Calculated properties

HSE gives a pair made of yttrium at the lanthanum position and the oxygen vacancy in A-type lanthana (charge -1, spin 1/2, on the O site with 6 La at a mean 2.73 Å, about C1 symmetry, nucleus: La with 7 O at 2.37 to 2.91 Å, 3.73 Å from the atom with the most spin) (remark: this charge is never the stable one; the defect's images may have set the spin's place; the isotropic part lacks core polarization) a ¹³⁹La isotropic hyperfine coupling constant of -7.68 MHz and an anisotropic HF constant b of ¹³⁹La (defined by A∥ = a + 2b) of 4.02 MHz.